Simulation summary

PET-OMAD-S (machine-learned potential) run on delafossite CuInO2 [R-3m] finished: elastic Debye temperature = 316.9 K
LDA run on VPd2Cu [P4/mmm, No. 123] finished: elastic Debye temperature = 408.9 K
PET-OMat-S (machine-learned potential) run on CuAuAl2O4 [P-6m2, No. 187], superlattice with 1/1 periodicity finished: elastic Debye temperature = 486.3 K
GGA-PBEsol run on Na2CdSnBr6 [R3, No. 146] finished: elastic Debye temperature = 147.7 K
GGA-PBEsol run on KIrSe2 [P-3m1, No. 164] finished: elastic Debye temperature = 257.2 K
PET-OMat-S+D3(BJ) (machine-learned potential) run on Ca6SSe5 [C2/m, No. 12] finished: elastic Debye temperature = 354.4 K
GGA-PBEsol run on SrZnO2 [P3121, No. 152] finished: elastic Debye temperature = 331.8 K
GGA-PBEsol run on HfZr2TiN4 [Cmmm, No. 65] finished: elastic Debye temperature = 649.4 K
PET-OMat-S (machine-learned potential) run on Al5N2P3 [Imm2, No. 44] finished: elastic Debye temperature = 608.7 K
GGA-PBEsol run on NaGeP [R3m, No. 160] finished: elastic Debye temperature = 344.6 K
GGA-PBEsol run on Ba2Bi2O2Se3 [C2/m, No. 12] finished: elastic Debye temperature = 206.7 K
GGA-PBEsol run on Sc3TaN4 [Cmmm, No. 65] finished: elastic Debye temperature = 759.5 K
GGA-PBEsol run on Na2PbS2 [P-3m1, No. 164] finished: elastic Debye temperature = 248.5 K
GGA-PBEsol run on AlPOSe3 [P1, No. 1] finished: elastic Debye temperature = 238.7 K
GGA-PBEsol run on Ag2CdGeS2Te2 [C2] finished: elastic Debye temperature = 184.3 K
GGA-PBEsol run on ZrPt2Zn [P4/mmm, No. 123] finished: elastic Debye temperature = 260.1 K
PET-MAD-S 1.6 (machine-learned potential) run on KAuSe [Pnma, No. 62] finished: elastic Debye temperature = 100.9 K
vdW-DF-cx run on WInO4 [Cmmm, No. 65] finished: elastic Debye temperature = 424.0 K
GGA-PBEsol run on TlAlCl2F4 [C2/m, No. 12] finished: elastic Debye temperature = 273.3 K
HSE06 run on Ti3GaAl2 [Cmmm] finished: elastic Debye temperature = 559.5 K
rev-vdW-DF2 run on Pb2MgS3 [P-3m1] finished: elastic Debye temperature = 262.5 K
GGA-PBEsol run on FrRuCl6 [R-3, No. 148] (remark: not the ground state) finished: elastic Debye temperature = 108.7 K
EAM (force field) run on Pd4AgAu3 [R-3m] finished: elastic Debye temperature = 215.8 K
r²SCAN run on NiCu2In [P4/mmm, No. 123] finished: elastic Debye temperature = 327.3 K